First-principles data

According to evGW@r2SCAN, Ba2SrWO6 (C2/m) has a computed E_gap of 5.12 eV.

At the evGW0@r2SCAN level, MgZn2SSe2 (P3m1) shows a computed E_gap of 0.89 eV.

At the optB88-vdW level, SnS (P21/m) (+2% biaxial strain in the (001) plane) shows a computed E_gap of 0.66 eV. Measurements on unstrained SnS (orthorhombic, Pnma) find a band gap of 1.08 eV (single crystal, 300 K, indirect, optical absorption).

According to HSE06+D3, Al6Se5S (P3m1) (at 1.5 GPa) has a computed E_gap of 1.80 eV.